{"formula": "V3W3Al2", "sg": "Pmm2", "xc": "r2SCAN meta-GGA", "elastic stiffness C11 [GPa]": 399, "elastic stiffness C12 [GPa]": 127, "elastic stiffness C13 [GPa]": 129, "elastic stiffness C22 [GPa]": 409, "elastic stiffness C23 [GPa]": 125, "elastic stiffness C33 [GPa]": 396}
{"formula": "Pt8V2W", "sg": "#12", "xc": "r2SCAN meta-GGA", "elastic stiffness C11 [GPa]": 423, "elastic stiffness C12 [GPa]": 204, "elastic stiffness C13 [GPa]": 145, "elastic stiffness C22 [GPa]": 376, "elastic stiffness C23 [GPa]": 206, "elastic stiffness C33 [GPa]": 437}
{"formula": "Ag2Au8Mn", "sg": "#12", "xc": "r2SCAN meta-GGA", "elastic stiffness C46 [GPa]": 1.4}
{"formula": "Sc2Al", "sg": "P63/mmc", "xc": "r2SCAN meta-GGA", "elastic stiffness C11 [GPa]": 147, "elastic stiffness C12 [GPa]": 59.2, "elastic stiffness C13 [GPa]": 25.4, "elastic stiffness C33 [GPa]": 151, "elastic stiffness C44 [GPa]": 52.8}
{"formula": "PtRhTa6", "sg": "#200", "xc": "r2SCAN meta-GGA", "elastic stiffness C11 [GPa]": 465, "elastic stiffness C12 [GPa]": 127, "elastic stiffness C44 [GPa]": 87.5}
{"formula": "GaGd3MnS7", "sg": "#173", "xc": "r2SCAN meta-GGA", "elastic stiffness C11 [GPa]": 111, "elastic stiffness C12 [GPa]": 33.9, "elastic stiffness C13 [GPa]": 44.5, "elastic stiffness C33 [GPa]": 92.9, "elastic stiffness C44 [GPa]": 41.1}
{"formula": "Ca2CoSi2", "sg": "#12", "xc": "r2SCAN meta-GGA", "elastic stiffness C44 [GPa]": 54.7, "elastic stiffness C55 [GPa]": 46.0, "elastic stiffness C66 [GPa]": 49.8, "elastic stiffness C15 [GPa]": -14.5, "elastic stiffness C25 [GPa]": 9.7, "elastic stiffness C35 [GPa]": -6.4}
{"formula": "BaIr2Ga3", "sg": "Cmcm", "xc": "r2SCAN meta-GGA", "elastic stiffness C44 [GPa]": 67.2, "elastic stiffness C55 [GPa]": 52.7, "elastic stiffness C66 [GPa]": 44.6}
{"formula": "BiO4V", "sg": "#15", "xc": "r2SCAN meta-GGA", "remark": "elastically unstable", "elastic stiffness C11 [GPa]": 90.0, "elastic stiffness C12 [GPa]": 64.7, "elastic stiffness C13 [GPa]": 36.1, "elastic stiffness C22 [GPa]": 123, "elastic stiffness C23 [GPa]": 41.4, "elastic stiffness C33 [GPa]": 82.1}
{"formula": "B2Na3O6Y", "sg": "#14", "xc": "r2SCAN meta-GGA", "elastic stiffness C11 [GPa]": 87.0, "elastic stiffness C12 [GPa]": 31.6, "elastic stiffness C13 [GPa]": 40.5, "elastic stiffness C22 [GPa]": 140, "elastic stiffness C23 [GPa]": 37.3, "elastic stiffness C33 [GPa]": 128}
{"formula": "B4Ta3V3", "sg": "#38", "xc": "r2SCAN meta-GGA", "elastic stiffness C44 [GPa]": 215, "elastic stiffness C55 [GPa]": 225, "elastic stiffness C66 [GPa]": 236}
{"formula": "Y3C4", "sg": "P4/mnc", "xc": "r2SCAN meta-GGA", "elastic stiffness C11 [GPa]": 238, "elastic stiffness C12 [GPa]": 57.7, "elastic stiffness C13 [GPa]": 61.4, "elastic stiffness C33 [GPa]": 238, "elastic stiffness C44 [GPa]": 58.1, "elastic stiffness C66 [GPa]": 90.3}
{"formula": "C22H24Cd2N10O12S2", "sg": "#2", "xc": "r2SCAN+rVV10", "elastic stiffness C24 [GPa]": -2.7, "elastic stiffness C25 [GPa]": 0.3, "elastic stiffness C26 [GPa]": -1.6, "elastic stiffness C34 [GPa]": -3.7, "elastic stiffness C35 [GPa]": -3.1, "elastic stiffness C36 [GPa]": 2.2}
{"formula": "MnTiW", "sg": "#107", "xc": "r2SCAN meta-GGA", "elastic stiffness C11 [GPa]": 436, "elastic stiffness C12 [GPa]": 124, "elastic stiffness C13 [GPa]": 150, "elastic stiffness C33 [GPa]": 367, "elastic stiffness C44 [GPa]": 115, "elastic stiffness C66 [GPa]": 98.4}
{"formula": "In4Ti5", "sg": "#139", "xc": "r2SCAN meta-GGA", "elastic stiffness C11 [GPa]": 118, "elastic stiffness C12 [GPa]": 88.8, "elastic stiffness C13 [GPa]": 84.8, "elastic stiffness C33 [GPa]": 123, "elastic stiffness C44 [GPa]": 65.0, "elastic stiffness C66 [GPa]": 89.7}
{"formula": "Fe2Pd7Pt2", "sg": "P-1", "xc": "r2SCAN meta-GGA", "elastic stiffness C44 [GPa]": 83.4, "elastic stiffness C55 [GPa]": 68.1, "elastic stiffness C66 [GPa]": 63.2, "elastic stiffness C14 [GPa]": -14.6, "elastic stiffness C15 [GPa]": -19.9, "elastic stiffness C16 [GPa]": -16.1}
{"formula": "Ge4La2PdRh", "sg": "#38", "xc": "r2SCAN meta-GGA", "elastic stiffness C11 [GPa]": 150, "elastic stiffness C12 [GPa]": 68.0, "elastic stiffness C13 [GPa]": 93.7, "elastic stiffness C22 [GPa]": 144, "elastic stiffness C23 [GPa]": 68.9, "elastic stiffness C33 [GPa]": 163}
{"formula": "AuIn2Pt", "sg": "#164", "xc": "r2SCAN meta-GGA", "elastic stiffness C11 [GPa]": 115, "elastic stiffness C12 [GPa]": 99.3, "elastic stiffness C13 [GPa]": 70.2, "elastic stiffness C33 [GPa]": 246, "elastic stiffness C44 [GPa]": 33.6, "elastic stiffness C14 [GPa]": 4.2}
{"formula": "Hf3Ru4Sc", "sg": "#47", "xc": "r2SCAN meta-GGA", "elastic stiffness C11 [GPa]": 385, "elastic stiffness C12 [GPa]": 104, "elastic stiffness C13 [GPa]": 105, "elastic stiffness C22 [GPa]": 324, "elastic stiffness C23 [GPa]": 161, "elastic stiffness C33 [GPa]": 323}
{"formula": "Co5RhTi6", "sg": "#71", "xc": "r2SCAN meta-GGA", "elastic stiffness C44 [GPa]": 86.8, "elastic stiffness C55 [GPa]": 82.1, "elastic stiffness C66 [GPa]": 87.0}
{"formula": "AlO6TiV2", "sg": "#146", "xc": "r2SCAN+U", "elastic stiffness C15 [GPa]": 14.7}
{"formula": "S3Se4SiY8", "sg": "#166", "xc": "r2SCAN meta-GGA", "elastic stiffness C11 [GPa]": 150, "elastic stiffness C12 [GPa]": 43.6, "elastic stiffness C13 [GPa]": 60.0, "elastic stiffness C33 [GPa]": 132, "elastic stiffness C44 [GPa]": 69.4, "elastic stiffness C14 [GPa]": -25.4}
{"formula": "Ni2O6PaRb3", "sg": "#12", "xc": "r2SCAN+U", "elastic stiffness C44 [GPa]": 38.0, "elastic stiffness C55 [GPa]": 40.1, "elastic stiffness C66 [GPa]": 39.0, "elastic stiffness C15 [GPa]": -5.9, "elastic stiffness C25 [GPa]": 2.9, "elastic stiffness C35 [GPa]": 0.3}
{"formula": "Sr4Zn6F19", "sg": "I23", "xc": "r2SCAN meta-GGA", "elastic stiffness C11 [GPa]": 115, "elastic stiffness C12 [GPa]": 43.7, "elastic stiffness C44 [GPa]": 26.8}